Computed values

compound; space group; system; functional; result
(001) tetragonal Al1 Li1 Si1 surface; P4/nmm, no. 129; thickness t = 19.9 Å; r²SCAN+D3(BJ); work function Φ 3.1 eV
cubic Ge7 Si1; P-43m, no. 215; neutral H_i, 32-atom supercell; GGA-PBEsol; calculated HOMO-LUMO gap 0.000 eV